* hydrogen atom adsorbed on Al/Sc-terminated Al₃Sc (111) at a N(CH₃)₂ precoverage of 4.3 per nm², 1.16 nm² cell: rev-vdW-DF2 shortest H–Al bond length between adsorbate and surface 1.87 angstrom, shortest H–Sc bond length between adsorbate and surface 2.03 angstrom
* H* on Al-terminated Al₃Ti(110) pre-covered with 17.1 Al nm⁻², 1.4 nm² cell: rev-vdW-DF2 shortest H–Al bond length between adsorbate and surface 1.80 angstrom